Simulation summary

Task: estimate the r²SCAN + T-matrix and Boltzmann transport result for a Si-on-N substitution in zinc blende BN (q = -1, defect density 1×10²⁰ cm⁻³, without phonon-carrier scattering) (remark: this method missed its lab check on dopants that give free carriers; the defect's scattering is probably a little low).
Answer: mean phonon-defect scattering rate τ⁻¹ at a frequency of 3 THz 0.070 ns⁻¹, mean phonon-defect scattering rate τ⁻¹ at a frequency of 4 THz 0.23 ns⁻¹, mean phonon-defect scattering rate τ⁻¹ at a frequency of 6 THz 1.4 ns⁻¹, mean phonon-defect scattering rate τ⁻¹ at a frequency of 8 THz 6.1 ns⁻¹, mean phonon-defect scattering rate τ⁻¹ at a frequency of 12 THz 130 ns⁻¹ and mean phonon-defect scattering rate τ⁻¹ at a frequency of 16 THz 150 ns⁻¹

Task: estimate the PBEsol (partly with r²SCAN force constants) + T-matrix and Boltzmann transport result for Cl on C's site in C (space group Fd-3m) (charge +2, 1 unpaired electron, no free-carrier scattering, 1e20 defects/cm³) (remark: the same calculation in r2SCAN missed its lab check on dopants that give free carriers; leaves out scattering by the defect's spin or reorientation; from a small supercell, whose images affect the defect strongly; the force constants are rough).
Answer: mean phonon-defect scattering rate τ⁻¹ at a frequency of 4 THz 38 ns⁻¹, mean phonon-defect scattering rate τ⁻¹ at a frequency of 6 THz 110 ns⁻¹, mean phonon-defect scattering rate τ⁻¹ at a frequency of 8 THz 47 ns⁻¹, mean phonon-defect scattering rate τ⁻¹ at a frequency of 12 THz 310 ns⁻¹, mean phonon-defect scattering rate τ⁻¹ at a frequency of 16 THz 200 ns⁻¹ and mean phonon-defect scattering rate τ⁻¹ at a frequency of 24 THz 140 ns⁻¹

Task: estimate the PBEsol (partly with r²SCAN force constants) + T-matrix and Boltzmann transport result for a vacant O lattice site in rhombohedral GaInO4Zn (space group R3m) (ordered structure, O site coordinated by 3 Ga and 1 Zn, neutral charge state, defect concentration 1×10²⁰ cm⁻³) (remark: the same calculation in r2SCAN missed its lab check; the real, disordered material conducts heat much less well; a lower structure may have been missed; this charge state may not be the stable one).
Answer: mean phonon-defect scattering rate τ⁻¹ at a frequency of 0.5 THz 0.022 ns⁻¹, mean phonon-defect scattering rate τ⁻¹ at a frequency of 1 THz 0.33 ns⁻¹, mean phonon-defect scattering rate τ⁻¹ at a frequency of 1.5 THz 1.8 ns⁻¹, mean phonon-defect scattering rate τ⁻¹ at a frequency of 2 THz 8.2 ns⁻¹, mean phonon-defect scattering rate τ⁻¹ at a frequency of 3 THz 51 ns⁻¹ and mean phonon-defect scattering rate τ⁻¹ at a frequency of 4 THz 32 ns⁻¹

Q: What does PBEsol (partly with r²SCAN force constants) + T-matrix and Boltzmann transport give for a Ge-on-Ga substitution in alpha-Ga2O3 (space group R-3c) (q = +1, defect density 1×10²⁰ cm⁻³, without phonon-carrier scattering) (remark: the same calculation in r2SCAN missed its lab check on dopants that give free carriers; the defect's scattering is probably a little low)?
A: The mean phonon-defect scattering rate τ⁻¹ at a frequency of 1.5 THz is 0.064 ns⁻¹, the mean phonon-defect scattering rate τ⁻¹ at a frequency of 2 THz is 0.31 ns⁻¹, the mean phonon-defect scattering rate τ⁻¹ at a frequency of 3 THz is 3.9 ns⁻¹, the mean phonon-defect scattering rate τ⁻¹ at a frequency of 4 THz is 18 ns⁻¹, the mean phonon-defect scattering rate τ⁻¹ at a frequency of 6 THz is 14 ns⁻¹ and the mean phonon-defect scattering rate τ⁻¹ at a frequency of 8 THz is 41 ns⁻¹.

Task: estimate the r²SCAN + T-matrix and Boltzmann transport result for Sb on In's site in wurtzite InN (space group P63mc) (charge +2, no free-carrier scattering, 1e20 defects/cm³) (remark: this method missed its lab check on dopants that give free carriers; the defect's scattering is probably a little low).
Answer: mean phonon-defect scattering rate τ⁻¹ at a frequency of 0.5 THz 0.0070 ns⁻¹, mean phonon-defect scattering rate τ⁻¹ at a frequency of 1 THz 0.12 ns⁻¹, mean phonon-defect scattering rate τ⁻¹ at a frequency of 1.5 THz 0.60 ns⁻¹, mean phonon-defect scattering rate τ⁻¹ at a frequency of 2 THz 2.2 ns⁻¹, mean phonon-defect scattering rate τ⁻¹ at a frequency of 3 THz 19 ns⁻¹ and mean phonon-defect scattering rate τ⁻¹ at a frequency of 4 THz 24 ns⁻¹

Task: estimate the r²SCAN + T-matrix and Boltzmann transport result for substitutional Re in Ge-I (q = -1, defect density 1×10²⁰ cm⁻³, without phonon-carrier scattering) (remark: this method missed its lab check on dopants that give free carriers).
Answer: mean phonon-defect scattering rate τ⁻¹ at a frequency of 0.5 THz 0.039 ns⁻¹, mean phonon-defect scattering rate τ⁻¹ at a frequency of 1 THz 0.86 ns⁻¹, mean phonon-defect scattering rate τ⁻¹ at a frequency of 1.5 THz 9.9 ns⁻¹, mean phonon-defect scattering rate τ⁻¹ at a frequency of 2 THz 73 ns⁻¹, mean phonon-defect scattering rate τ⁻¹ at a frequency of 3 THz 43 ns⁻¹ and mean phonon-defect scattering rate τ⁻¹ at a frequency of 4 THz 14 ns⁻¹

Task: estimate the PBEsol (partly with r²SCAN force constants) + T-matrix and Boltzmann transport result for a F-on-N substitution in wurtzite GaN (space group P63mc) (q = 0, F displaced into an interstitial–vacancy-like geometry, n_def = 1 × 10²⁰ cm⁻³) (remark: the same calculation in r2SCAN missed its lab check).
Answer: mean phonon-defect scattering rate τ⁻¹ at a frequency of 1 THz 0.63 ns⁻¹, mean phonon-defect scattering rate τ⁻¹ at a frequency of 1.5 THz 6.7 ns⁻¹, mean phonon-defect scattering rate τ⁻¹ at a frequency of 2 THz 140 ns⁻¹, mean phonon-defect scattering rate τ⁻¹ at a frequency of 3 THz 76 ns⁻¹, mean phonon-defect scattering rate τ⁻¹ at a frequency of 4 THz 53 ns⁻¹ and mean phonon-defect scattering rate τ⁻¹ at a frequency of 6 THz 64 ns⁻¹

Q: What does PBEsol (partly with r²SCAN force constants) + T-matrix and Boltzmann transport give for interstitial Fe in rock salt MgO (q = +2, S = 4/2, without phonon–carrier scattering, n_def = 1×10²⁰ cm⁻³) (remark: the same calculation in r2SCAN missed its lab check on dopants that give free carriers; the defect's scattering is probably a little low; leaves out scattering by the defect's spin or reorientation)?
A: The mean phonon-defect scattering rate τ⁻¹ at a frequency of 2 THz is 560 ns⁻¹, the mean phonon-defect scattering rate τ⁻¹ at a frequency of 3 THz is 150 ns⁻¹, the mean phonon-defect scattering rate τ⁻¹ at a frequency of 4 THz is 260 ns⁻¹, the mean phonon-defect scattering rate τ⁻¹ at a frequency of 6 THz is 230 ns⁻¹, the mean phonon-defect scattering rate τ⁻¹ at a frequency of 8 THz is 230 ns⁻¹ and the mean phonon-defect scattering rate τ⁻¹ at a frequency of 12 THz is 300 ns⁻¹.

Q: What does r²SCAN + T-matrix and Boltzmann transport give for an As-on-O substitution in zincite (OZn) (charge 0, 1 unpaired e⁻, defect conc. 1E20/cm³) (remark: this method missed its lab check; leaves out scattering by the defect's spin or reorientation; the longest shear waves are probably too slow)?
A: The mean phonon-defect scattering rate τ⁻¹ at a frequency of 0.5 THz is 0.31 ns⁻¹ and the mean phonon-defect scattering rate τ⁻¹ at a frequency of 1 THz is 5.5 ns⁻¹.

Task: estimate the HSE06 (partly with r²SCAN force constants) + T-matrix and Boltzmann transport result for a Hf-on-Si substitution in 4H-CSi (space group P63mc) (1×10²⁰ cm⁻³ neutral defects on silicon k sites in 4H) (remark: the same calculation in r2SCAN missed its lab check; from a small supercell, whose images affect the defect strongly).
Answer: mean phonon-defect scattering rate τ⁻¹ at a frequency of 2 THz 5.6 ns⁻¹, mean phonon-defect scattering rate τ⁻¹ at a frequency of 3 THz 350 ns⁻¹, mean phonon-defect scattering rate τ⁻¹ at a frequency of 4 THz 460 ns⁻¹, mean phonon-defect scattering rate τ⁻¹ at a frequency of 6 THz 80 ns⁻¹, mean phonon-defect scattering rate τ⁻¹ at a frequency of 8 THz 78 ns⁻¹ and mean phonon-defect scattering rate τ⁻¹ at a frequency of 12 THz 76 ns⁻¹

Q: What does PBEsol (partly with r²SCAN force constants) + T-matrix and Boltzmann transport give for a vacant Si lattice site in β-N4Si3 (space group P63/m) (q = -4, defect density 1×10²⁰ cm⁻³, without phonon-carrier scattering) (remark: the same calculation in r2SCAN missed its lab check on dopants that give free carriers; the defect's scattering is probably a little low; this method makes the pure crystal's conductivity far too high; a lower structure may have been missed; this charge state may not be the stable one)?
A: The mean phonon-defect scattering rate τ⁻¹ at a frequency of 2 THz is 2.1 ns⁻¹, the mean phonon-defect scattering rate τ⁻¹ at a frequency of 3 THz is 24 ns⁻¹, the mean phonon-defect scattering rate τ⁻¹ at a frequency of 4 THz is 43 ns⁻¹, the mean phonon-defect scattering rate τ⁻¹ at a frequency of 6 THz is 240 ns⁻¹, the mean phonon-defect scattering rate τ⁻¹ at a frequency of 8 THz is 240 ns⁻¹ and the mean phonon-defect scattering rate τ⁻¹ at a frequency of 12 THz is 180 ns⁻¹.

Q: What does HSE06 (partly with r²SCAN force constants) + T-matrix and Boltzmann transport give for a Ta-on-Ga substitution in ZB AsGa (1×10^20 uncharged defects per cm³, each with 2 unpaired electrons) (remark: the same calculation in r2SCAN missed its lab check; leaves out scattering by the defect's spin or reorientation; from a small supercell, whose images affect the defect strongly)?
A: The mean phonon-defect scattering rate τ⁻¹ at a frequency of 0.5 THz is 0.053 ns⁻¹, the mean phonon-defect scattering rate τ⁻¹ at a frequency of 1 THz is 1.2 ns⁻¹, the mean phonon-defect scattering rate τ⁻¹ at a frequency of 1.5 THz is 17 ns⁻¹, the mean phonon-defect scattering rate τ⁻¹ at a frequency of 2 THz is 93 ns⁻¹, the mean phonon-defect scattering rate τ⁻¹ at a frequency of 3 THz is 37 ns⁻¹ and the mean phonon-defect scattering rate τ⁻¹ at a frequency of 4 THz is 8.3 ns⁻¹.

Q: What does r²SCAN + T-matrix and Boltzmann transport give for a vacant B lattice site in zinc blende BP (q = -3, defect density 1×10²⁰ cm⁻³, without phonon-carrier scattering) (remark: this method missed its lab check on dopants that give free carriers; a lower structure may have been missed; this charge state may not be the stable one)?
A: The mean phonon-defect scattering rate τ⁻¹ at a frequency of 1.5 THz is 0.17 ns⁻¹, the mean phonon-defect scattering rate τ⁻¹ at a frequency of 2 THz is 0.55 ns⁻¹, the mean phonon-defect scattering rate τ⁻¹ at a frequency of 3 THz is 3.1 ns⁻¹, the mean phonon-defect scattering rate τ⁻¹ at a frequency of 4 THz is 12 ns⁻¹, the mean phonon-defect scattering rate τ⁻¹ at a frequency of 6 THz is 170 ns⁻¹ and the mean phonon-defect scattering rate τ⁻¹ at a frequency of 8 THz is 190 ns⁻¹.

Task: estimate the PBEsol (partly with r²SCAN force constants) + T-matrix and Boltzmann transport result for a H-on-As substitution in B3 AlAs (q = 0, H displaced into an interstitial–vacancy-like geometry, n_def = 1 × 10²⁰ cm⁻³) (remark: the same calculation in r2SCAN missed its lab check).
Answer: mean phonon-defect scattering rate τ⁻¹ at a frequency of 0.5 THz 0.12 ns⁻¹, mean phonon-defect scattering rate τ⁻¹ at a frequency of 1 THz 2.6 ns⁻¹, mean phonon-defect scattering rate τ⁻¹ at a frequency of 1.5 THz 34 ns⁻¹, mean phonon-defect scattering rate τ⁻¹ at a frequency of 2 THz 72 ns⁻¹, mean phonon-defect scattering rate τ⁻¹ at a frequency of 3 THz 100 ns⁻¹ and mean phonon-defect scattering rate τ⁻¹ at a frequency of 4 THz 89 ns⁻¹

Task: estimate the HSE06 (partly with r²SCAN force constants) + T-matrix and Boltzmann transport result for a Ta-on-In substitution in zinc blende InP (q = +2, defect density 1×10²⁰ cm⁻³, without phonon-carrier scattering) (remark: the same calculation in r2SCAN missed its lab check on dopants that give free carriers; the defect's scattering is probably a little low; from a small supercell, whose images affect the defect strongly).
Answer: mean phonon-defect scattering rate τ⁻¹ at a frequency of 0.5 THz 0.065 ns⁻¹, mean phonon-defect scattering rate τ⁻¹ at a frequency of 1 THz 1.8 ns⁻¹, mean phonon-defect scattering rate τ⁻¹ at a frequency of 1.5 THz 22 ns⁻¹, mean phonon-defect scattering rate τ⁻¹ at a frequency of 2 THz 51 ns⁻¹ and mean phonon-defect scattering rate τ⁻¹ at a frequency of 3 THz 33 ns⁻¹

Q: What does HSE06 (partly with r²SCAN force constants) + T-matrix and Boltzmann transport give for a Mo-on-Al substitution in wurtzite AlN (space group P63mc) (q = +1, S = 2/2, without phonon–carrier scattering, n_def = 1×10²⁰ cm⁻³) (remark: the same calculation in r2SCAN missed its lab check on dopants that give free carriers; the defect's scattering is probably a little low; leaves out scattering by the defect's spin or reorientation)?
A: The mean phonon-defect scattering rate τ⁻¹ at a frequency of 2 THz is 3.5 ns⁻¹, the mean phonon-defect scattering rate τ⁻¹ at a frequency of 3 THz is 250 ns⁻¹, the mean phonon-defect scattering rate τ⁻¹ at a frequency of 4 THz is 130 ns⁻¹, the mean phonon-defect scattering rate τ⁻¹ at a frequency of 6 THz is 110 ns⁻¹, the mean phonon-defect scattering rate τ⁻¹ at a frequency of 8 THz is 82 ns⁻¹ and the mean phonon-defect scattering rate τ⁻¹ at a frequency of 12 THz is 77 ns⁻¹.